Simulation summary

HSE06 hybrid DFT gives Mg$_{5}$Au$_{4}$Ge (101) (P4/mmm, #123) (9.5-Å-thick slab) a theoretical energy band gap of 0.00 eV.
r2SCAN meta-GGA gives the (10-10) surface of Fe3Al2Si (P63/mmc) (12.4 Å film) a mean nearest-neighbour distance of 2.442 angstrom, a z$_{max}$ − z$_{min}$ of the slab's atomic positions of 11.17 angstrom and a closest atom–atom distance of 2.280 angstrom.
optB88-vdW predicts that a freestanding sheet of LaFI$_{2}$ has an electron affinity χ of 3.88 eV.
r2SCAN+SOC predicts that a neutral In vacancy (next to 2 As and 2 Sb) in In4PAs2Sb (P1) (32-atom cell, from the pure elements) (remark: doubtful: it includes the strain energy of another functional's geometry) has an E$_{form}$ of 2.68 eV.